First-principles data

amorphous SiO2 of ordinary density, built by bond switching, one CH4 molecule, at one cell's lowest site, centred 3.25 Å from the nearest atom of the undisturbed glass, closest contact H to O 2.41 Å | r2SCAN on r2SCAN+rVV10 geometries (remark: not checked against measurements; the glass is a bond-switching model) | solution energy (relative to the free gas, negative if bound): -0.05 eV
copper dialuminide (#140), tin replacing aluminum (Sn_{Al}), element-rich limits at μ_i = μ_i(pure element) or where a vacancy formation energy reaches zero, other compounds neglected | optB86b-vdW on r2SCAN geometries (remark: not checked against measurements) | Sn impurity formation energy in the Cu-rich limit, referenced to bulk Sn: 0.33 eV | Sn impurity formation energy in the Al-rich limit, referenced to bulk Sn: 0.57 eV